First-principles data

* LaScRhSi2 (I-4m2), Sn substituting for Si, 1 in 10: BLYP mean density of states in a window of roughly ±0.4 eV centred on E_F 0.444 states/eV per atom
* monoclinic Hf3Ni2SiGe3 (Cm, monoclinic): DFT (r2SCAN) mean density of states in a window of roughly ±0.4 eV centred on E_F 0.365 states/eV per atom, enthalpy of mixing ΔH_mix from the C2/m end members Hf3Ni2Si4 and Hf3Ni2Ge4 4.072 meV/atom
* triclinic NiCu7Zn4 (P-1, triclinic), neutral V_Cu defect (next to 6 Cu and 6 Zn), supercell of 24 atoms: BEEF-vdW mean density of states in a window of roughly ±0.4 eV centred on E_F 0.331 states/eV per atom
* Mn2Pd5Cu (I4/mmm): DFT (r2SCAN) mean density of states in a window of roughly ±0.4 eV centred on E_F 0.566 states/eV per atom, spin polarization around the Fermi energy -11.62 %, largest local spin magnetic moment μ_spin 4.221 μ_B
* rhombohedral BaPdNiGa (R3m, rhombohedral), Zn_Pd defect, 1 of 8 replaced: DFT-PBEsol mean density of states in a window of roughly ±0.4 eV centred on E_F 0.562 states/eV per atom
* rhombohedral La3Y5S8 (R-3m, rhombohedral), Se_S defect (next to 2 La and 4 Y), 1 of 16 replaced: hybrid DFT (HSE06) mean density of states in a window of roughly ±0.4 eV centred on E_F 0.398 states/eV per atom
* α-Ta, Y_Ta defect, 1.85% Y-doped: DFT (r2SCAN) mean density of states in a window of roughly ±0.4 eV centred on E_F 1.267 states/eV per atom
* monoclinic Al5N4As (Cm, monoclinic): hybrid DFT (HSE06) mean density of states in a window of roughly ±0.4 eV centred on E_F 0.087 states/eV per atom
* monoclinic CoPtAl2 (P2_1, monoclinic): r2SCAN+rVV10 mean density of states in a window of roughly ±0.4 eV centred on E_F 0.289 states/eV per atom, spin polarization around the Fermi energy -22.35 %, largest local spin magnetic moment μ_spin 1.211 μ_B, enthalpy of mixing ΔH_mix from the P213 end members PtAl and CoAl -27.18 meV/atom
* cubic Nb6NiAu (Pm-3, cubic), neutral Ni_Nb defect, supercell of 32 atoms: GAM mean density of states in a window of roughly ±0.4 eV centred on E_F 1.149 states/eV per atom
* Ca2RhF8 (C2/m): vdW-DF2 mean density of states in a window of roughly ±0.4 eV centred on E_F 0.335 states/eV per atom, spin polarization around the Fermi energy -71.47 %, largest local spin magnetic moment μ_spin 0.619 μ_B
* AlB2-type HfB2 (P6/mmm): vdW-DF3-opt2 mean density of states in a window of roughly ±0.4 eV centred on E_F 0.095 states/eV per atom
* MgTi5 (P-6m2), neutral Ti vacancy (site 3 of 3), 24-atom cell: hybrid DFT (HSE06) mean density of states in a window of roughly ±0.4 eV centred on E_F 0.712 states/eV per atom
* monoclinic Hf3NbTi2C6 (C2/m, monoclinic), neutral V_Ti defect, supercell of 24 atoms: DFT-PBEsol mean density of states in a window of roughly ±0.4 eV centred on E_F 0.318 states/eV per atom
* Hf6PtBi (Pm-3): revTPSS mean density of states in a window of roughly ±0.4 eV centred on E_F 0.875 states/eV per atom
* cubic ScHfPtPd (F-43m, cubic), neutral V_Pd defect, supercell of 32 atoms: DFT (r2SCAN) mean density of states in a window of roughly ±0.4 eV centred on E_F 0.771 states/eV per atom